Simulation summary

crystal & space group & method & density [g/cm³] & mean distance to the nearest neighbour [Å] & lattice constant a [Å] & lattice constant c [Å] & mean distance from the Br site to its 2 nearest neighbours [Å] \\
\hline
Rb2CaBr2I2 & I4/mmm, #139 & r²SCAN & 3.495 & 3.150 & 5.645 & 18.62 & 2.823 \\